DFT results

r2SCAN+rVV10 predicts that acetic acid adsorbed on AlN(0001) with 0.75 ML NH$_2$ + 0.25 ML NH$_3$ on the surface Al atoms (surface cell area 1.00 nm²) (remark: the polar slab has an unscreened field) has a shortest distance from the molecule's H to the surface's N of 1.60 Å, a shortest distance from the molecule's O to the surface's H of 2.27 Å, an elongation of the molecule's most stretched O-H bond on adsorption of 8 % and a net Bader charge of the adsorbed molecule of -0.10 e.